{"compound": "HgZnS2", "space_group": "P3m1", "system": "+0.5% biaxial strain in the (10-10) plane", "method": "PBE+D3(BJ)", "energy relative to the unstrained structure [meV per atom]": 0.323, "mean in-plane stress (negative in compression) [GPa]": 0.436}
{"compound": "rhombohedral Sc2InAlO6", "space_group": "R3, No. 146", "method": "r2SCAN meta-GGA", "effective mass of electrons [m_e]": 0.52}
{"compound": "rhombohedral B2NP", "space_group": "R3m, No. 160", "system": "+2% biaxial strain parallel to (0001)", "method": "GGA-PBE", "average volume per atom [Å³ per atom]": 9.2}
{"compound": "orthorhombic LiGaAsCl", "space_group": "I212121, No. 24", "system": "-2% biaxial strain parallel to (010)", "method": "GGA-PBE", "remark": "doubtful", "maximum first-shell Ga–neighbour separation r_max [Å]": 2.633}